Calculated properties

## barium copper gold arsenide (Ba2CuAu3As4) [P-4m2]
HSE06 hybrid DFT results
computed band gap: 0.00 eV

## zinc manganese chromium sulfide (ZnMnCrS4) [Imma]
r2SCAN meta-GGA results
PDOS(EF) of zinc 3d orbitals per eV per atom of Zn: 0.010
PDOS(EF) of manganese 3d orbitals per eV per atom of Mn: 0.58
PDOS(EF) of chromium 3d orbitals per eV per atom of Cr: 0.091
PDOS(EF) of sulfur 3p orbitals per eV per atom of S: 0.27

## potassium barium neptunium sulfide (KBaNpS4) [I4mm]
r2SCAN+rVV10 results
me*: 5.30 m_e

## LaAg2Sb2 [Cmcm]
r2SCAN+rVV10 results
nearest-neighbour spacing d(Ag–Ag): 2.84 angstrom
dNN(Ag–Sb): 2.85 angstrom
nearest-neighbour spacing d(Sb–Sb): 3.13 angstrom
dNN(La–Sb): 3.29 angstrom

## CsIO3 (cesium iodate) [Pmn2_1]
r2SCAN meta-GGA results
Cs 5p electron count per atom (filled states): 6.0
cesium 5p band centre (filled states only, valence band top at zero): -6.20 eV
I 5p electron count per atom (filled states): 2.3
iodine 5p band centre (filled states only, valence band top at zero): -4.85 eV
O 2p electron count per atom (filled states): 5.0
oxygen 2p band centre (filled states only, valence band top at zero): -2.03 eV

## intermetallic La2Cu2Zn [C2/c]
r2SCAN meta-GGA results
maximum ρλ over the transport axes: 23.9 ×10⁻¹⁶ Ω m²

## intermetallic ZrNi2 [Fd-3m]
r2SCAN meta-GGA results
nearest-neighbour spacing d(Ni–Ni): 2.44 angstrom
dNN(Zr–Ni): 2.87 angstrom

## CdIrAsO6 [P-31c]
r2SCAN meta-GGA results
net magnetization: 0.00 μ_B/atom

## LaWON2 [P2_1/c]
r2SCAN meta-GGA results
PDOS(EF) of lanthanum 5d orbitals per eV per atom of La: 0.053
PDOS(EF) of lanthanum 4f orbitals per eV per atom of La: 0.036
PDOS(EF) of tungsten 5d orbitals per eV per atom of W: 0.41
PDOS(EF) of oxygen 2p orbitals per eV per atom of O: 0.025
PDOS(EF) of nitrogen 2p orbitals per eV per atom of N: 0.062

## NbRu3Al2 [P4/mmm]
r2SCAN meta-GGA results
dNN(Ru–Al): 2.59 angstrom
dNN(Nb–Ru): 2.66 angstrom

## Ca2BiNiO6 [P21/m]
r2SCAN+U results
plasma energy ħω_p: 0.78 eV
rms electron group velocity at EF: 1.44 ×10⁵ m/s
bulk resistivity × electron mean free path: 141 ×10⁻¹⁶ Ω m²
ωp,min: 0.69 eV
ħω_p (max): 0.93 eV
ρλ product along the best axis: 118 ×10⁻¹⁶ Ω m²

## lanthanum palladium platinum germanide (La2Pd3PtGe4) [P-4m2]
r2SCAN meta-GGA results
reflectivity (450 nm): 40 %
reflectivity (550 nm): 48 %
reflectivity (633 nm): 51 %
reflectivity (650 nm): 53 %

## Fe2VSn [Fm-3m]
r2SCAN meta-GGA results
interband ε2 at 0.5 eV: 35
interband ε2 at 0.75 eV: 32
interband ε2 at 1 eV: 34
interband ε2 at 1.25 eV: 28
interband ε2 at 1.5 eV: 27
interband ε2 at 2 eV: 25

## Gd2GeCl2 [P-3m1]
r2SCAN+rVV10 results
maximum sphere-projected spin moment: 7.03 μB

## yttrium palladium germanide (Y3Pd2Ge3) [Cmcm]
r2SCAN meta-GGA results
absorptive part ε2 of the interband dielectric function averaged from 800 to 2500 nm: 27

## cerium neptunium nitride (Ce2Np2N7) [Fd-3m]
HSE06 hybrid DFT results
computed band gap: 1.63 eV